Calculated properties

Formula & Symmetry & Case & Method & Mean nearest-neighbour distance [Å] & Separation of the film's two opposite outermost atomic planes [Å] & Shortest interatomic contact [Å] \\
\hline
(100)-oriented CsAlCl$_4$ surface & Pnma & 17.5 Å thick & HSE06 & 2.383 & 16.94 & 2.132 \\
(001)-oriented monoclinic NaSbS$_2$ surface & C2/c & 11.3 Å thick & HSE06 & 2.531 & 8.718 & 2.356 \\
(11$\bar{2}$0)-oriented Cr$_4$AuGeC$_2$ surface & P$\bar{6}$m2 & 4.3 Å thick & PBEsol & 2.048 & 2.959 & 1.857 \\
(110)-oriented Ti$_5$RuFe$_4$ surface & P4/mmm & 6.3 Å thick & PBEsol & 2.488 & 4.272 & 2.406 \\
(11$\bar{2}$0)-oriented Pd$_2$NiGe$_4$ surface & R$\bar{3}$m & 9.6 Å thick & r2SCAN & 2.409 & 8.290 & 2.330 \\
(100)-oriented TiVN surface & P2$_1$/c & 10.0 Å thick & r2SCAN & 1.987 & 8.651 & 1.937 \\
NaIO3 & Pnma & (100) surface, 12.8 Å film & HSE06 & 1.917 & 11.71 & 1.792 \\
(110)-oriented Zr$_3$GeO surface & Cmcm & 6.7 Å thick & r2SCAN & 2.317 & 5.590 & 2.182 \\
(10$\bar{1}$0)-oriented YAlSi surface & P$\bar{6}$2m & 6.0 Å thick & r2SCAN & 2.686 & 4.886 & 2.534 \\
SrRu2O6 & P-31m & (11-20) surface, 10.5 Å film & r2SCAN & 1.929 & 9.793 & 1.709 \\
(110)-oriented CuPtSb surface & Cmce & 9.8 Å thick & r2SCAN & 2.591 & 8.195 & 2.534 \\
(010)-oriented PtNi$_2$ surface & Cmcm & 11.0 Å thick & r2SCAN & 2.498 & 9.037 & 2.444 \\